DFT results

formula; symmetry; theory; result
Ca₃AsP; #15; HSE06; "computed least direct gap 1.80 eV; computed band gap with spin-orbit coupling 1.79 eV"
Rb₂ZnSnTe₄; #121; HSE06; "computed least direct gap 1.81 eV; computed band gap with spin-orbit coupling 1.19 eV; computed least direct gap with spin-orbit coupling 1.80 eV"